| formula | method | remark | log10 of the forward rate coefficient in s⁻¹ at 200 °C | log10 of the forward rate coefficient in s⁻¹ at 300 °C | log10 of the forward rate coefficient in s⁻¹ at 400 °C | common logarithm of the rate constant of the back reaction in s⁻¹ per site, at 300 °C and unit coverages |
|---|---|---|---|---|---|---|
| the reaction Mo(OH)Cl4* → MoOCl4* + H* on Mo(110) | harmonic transition-state theory on rev-vdW-DF2 | this method missed its lab check on barriers; further bonds break past the saddle | 6.5 | 7.7 | 8.6 | -2.2 |
| cyclo[C(CCH<sub>3</sub>)CHCH(O)CHCH]* + * → cyclo[C(CCH<sub>2</sub>)CHCH(O)CHCH]* + H* over Ru(10-11) | harmonic transition-state theory on r2SCAN+rVV10//rev-vdW-DF2 | the same calculation in rev-vdW-DF2 missed its lab check on barriers | 10.4 | 10.8 | 11.0 | 6.1 |